| Crystal | Case | Method | Remark | O 1s core-level binding energy (CLBE, from the surface's pre-adsorption vacuum level, aligned to one measured peak) [eV] | O 1s chemical shift referenced to the substrate's own O 1s line [eV] |
|---|---|---|---|---|---|
| α-cristobalite SiO2(101) with 4.9 single silanols per nm² | surface O atom (bonded to H and Si, and to Zn of the adsorbate; donating an H bond to O; level with the adsorbate-free surface's top heavy atom; one of 2 alike) beside intact adsorbed ZnCl2, coverage 0.61 per nm² | HSE06 ΔSCF on r2SCAN+rVV10 geometries | its lab check passed, but had no case like this | 539.22 | 1.27 |
| hydroxylated α-Al2O3(0001) slab carrying 15.3 bridging OH groups per square nanometer of surface | surface O atom (bonded to 2 Al, and to Al of the adsorbate; accepting an H bond from O; level with the adsorbate-free surface's top heavy atom) beside the adsorbed product of the step O-H* + AlMe2(OiPr) → O-AlMe(OiPr)* + CH4, adsorption density 0.73 nm⁻² | PBEsol ΔSCF on r2SCAN+rVV10 geometries | its lab check passed, but had no case like this; the product may have lower forms | 533.99 | -0.35 |